{"formula": "free pair of neutral nitrogen and hafnium atoms", "case": "lowest state found, head-on (180° c.m. scattering), c.m. energies", "xc": "scalar-relativistic r²SCAN", "remark": "not checked against measurements", "apsis of the collision at 300 eV [Å]": 0.655, "apsis of the collision at 1000 eV [Å]": 0.4553, "apsis of the collision at 3000 eV [Å]": 0.3066}
{"formula": "free pair of neutral chlorine and rhenium atoms", "case": "lowest state found, head-on (180° c.m. scattering), c.m. energies", "xc": "scalar-relativistic CCSD(T)", "remark": "not checked against measurements; lacks spin-orbit coupling, which matters here", "apsis of the collision at 1 eV [Å]": 1.745, "apsis of the collision at 3 eV [Å]": 1.676, "apsis of the collision at 10 eV [Å]": 1.530, "apsis of the collision at 30 eV [Å]": 1.320, "apsis of the collision at 100 eV [Å]": 1.061}
{"formula": "an isolated pair of neutral Sc and Ir atoms", "case": "lowest electronic state found, head-on collision, by centre-of-mass energy", "xc": "scalar-relativistic r²SCAN", "remark": "not checked against measurements", "apsis of the collision at 300 eV [Å]": 0.845, "apsis of the collision at 1000 eV [Å]": 0.628, "apsis of the collision at 3000 eV [Å]": 0.4472}
{"formula": "free pair of neutral phosphorus and xenon atoms", "case": "lowest state found, head-on (180° c.m. scattering), c.m. energies", "xc": "scalar-relativistic Hartree-Fock", "remark": "not checked against measurements", "apsis of the collision at 1000 eV [Å]": 0.578, "apsis of the collision at 3000 eV [Å]": 0.3864}
{"formula": "an isolated pair of neutral Mg and Si atoms", "case": "lowest electronic state found, head-on collision, by centre-of-mass energy", "xc": "scalar-relativistic CCSD(T)", "remark": "not checked against measurements", "apsis of the collision at 1000 eV [Å]": 0.3659, "apsis of the collision at 3000 eV [Å]": 0.2251}
{"formula": "an isolated pair of neutral Nb and Os atoms", "case": "lowest electronic state found, head-on collision, by centre-of-mass energy", "xc": "scalar-relativistic CCSD(T)", "remark": "not checked against measurements; lacks spin-orbit coupling, which matters here", "apsis of the collision at 3 eV [Å]": 1.588, "apsis of the collision at 10 eV [Å]": 1.499, "apsis of the collision at 30 eV [Å]": 1.359, "apsis of the collision at 100 eV [Å]": 1.152}
{"formula": "free pair of neutral cobalt and lutetium atoms", "case": "lowest state found, head-on (180° c.m. scattering), c.m. energies", "xc": "scalar-relativistic Hartree-Fock", "remark": "not checked against measurements", "apsis of the collision at 10 eV [Å]": 1.636, "apsis of the collision at 30 eV [Å]": 1.309, "apsis of the collision at 100 eV [Å]": 1.048, "apsis of the collision at 300 eV [Å]": 0.838, "apsis of the collision at 1000 eV [Å]": 0.634, "apsis of the collision at 3000 eV [Å]": 0.4605}
{"formula": "free pair of neutral carbon and vanadium atoms", "case": "lowest state found, head-on (180° c.m. scattering), c.m. energies", "xc": "scalar-relativistic PBE0", "remark": "not checked against measurements", "apsis of the collision at 1 eV [Å]": 1.213, "apsis of the collision at 3 eV [Å]": 1.162, "apsis of the collision at 10 eV [Å]": 1.050, "apsis of the collision at 30 eV [Å]": 0.899, "apsis of the collision at 100 eV [Å]": 0.704, "apsis of the collision at 300 eV [Å]": 0.522}
{"formula": "an isolated pair of neutral Pd and Xe atoms", "case": "lowest electronic state found, head-on collision, by centre-of-mass energy", "xc": "scalar-relativistic LDA", "remark": "not checked against measurements", "apsis of the collision at 1000 eV [Å]": 0.722, "apsis of the collision at 3000 eV [Å]": 0.522}
{"formula": "an isolated pair of neutral Na and I atoms", "case": "lowest electronic state found, head-on collision, by centre-of-mass energy", "xc": "scalar-relativistic ωB97M-V", "remark": "not checked against measurements", "apsis of the collision at 1000 eV [Å]": 0.521, "apsis of the collision at 3000 eV [Å]": 0.348}
{"formula": "an isolated pair of neutral Si and Se atoms", "case": "lowest electronic state found, head-on collision, by centre-of-mass energy", "xc": "scalar-relativistic MP2", "remark": "not checked against measurements", "apsis of the collision at 1 eV [Å]": 1.567, "apsis of the collision at 3 eV [Å]": 1.521, "apsis of the collision at 10 eV [Å]": 1.407, "apsis of the collision at 30 eV [Å]": 1.224, "apsis of the collision at 100 eV [Å]": 0.949, "apsis of the collision at 300 eV [Å]": 0.710}
{"formula": "free pair of neutral sulfur and iridium atoms", "case": "lowest state found, head-on (180° c.m. scattering), c.m. energies", "xc": "scalar-relativistic ωB97M-V", "remark": "not checked against measurements; lacks spin-orbit coupling, which matters here", "apsis of the collision at 1 eV [Å]": 1.613, "apsis of the collision at 3 eV [Å]": 1.560, "apsis of the collision at 10 eV [Å]": 1.444, "apsis of the collision at 30 eV [Å]": 1.275, "apsis of the collision at 100 eV [Å]": 1.045}
{"formula": "free pair of neutral molybdenum and cadmium atoms", "case": "lowest state found, head-on (180° c.m. scattering), c.m. energies", "xc": "scalar-relativistic Hartree-Fock", "remark": "not checked against measurements", "apsis of the collision at 1 eV [Å]": 2.509, "apsis of the collision at 3 eV [Å]": 2.202, "apsis of the collision at 10 eV [Å]": 1.853, "apsis of the collision at 30 eV [Å]": 1.537, "apsis of the collision at 100 eV [Å]": 1.196, "apsis of the collision at 300 eV [Å]": 0.934}
{"formula": "free pair of neutral neon and krypton atoms", "case": "lowest state found, head-on (180° c.m. scattering), c.m. energies", "xc": "scalar-relativistic ωB97M-V", "remark": "the same calculation in r2SCAN missed its lab check on noble gases' repulsion below 80 eV", "apsis of the collision at 1 eV [Å]": 2.204, "apsis of the collision at 3 eV [Å]": 1.911, "apsis of the collision at 10 eV [Å]": 1.567, "apsis of the collision at 30 eV [Å]": 1.218, "apsis of the collision at 100 eV [Å]": 0.898, "apsis of the collision at 300 eV [Å]": 0.676}
{"formula": "free pair of neutral helium and indium atoms", "case": "lowest state found, head-on (180° c.m. scattering), c.m. energies", "xc": "scalar-relativistic LDA", "remark": "not checked against measurements", "apsis of the collision at 1 eV [Å]": 1.771, "apsis of the collision at 3 eV [Å]": 1.485, "apsis of the collision at 10 eV [Å]": 1.184, "apsis of the collision at 30 eV [Å]": 0.927, "apsis of the collision at 100 eV [Å]": 0.657, "apsis of the collision at 300 eV [Å]": 0.4515}
{"formula": "free pair of neutral titanium and antimony atoms", "case": "lowest state found, head-on (180° c.m. scattering), c.m. energies", "xc": "scalar-relativistic r²SCAN", "remark": "not checked against measurements; r2SCAN's free Ti atom has a configuration that isn't the lowest in CCSD(T)", "apsis of the collision at 1 eV [Å]": 1.973, "apsis of the collision at 3 eV [Å]": 1.869, "apsis of the collision at 10 eV [Å]": 1.667, "apsis of the collision at 30 eV [Å]": 1.421, "apsis of the collision at 100 eV [Å]": 1.129}